Simulation summary

We ran DFT (PBEsol) on Au4Co3 [I4/mmm, No. 139] and found that its theoretical E_gap is 0.00 eV. We ran DFT-LDA on MgIn2Se2Te2 [P1] and found that its theoretical E_gap is 0.94 eV.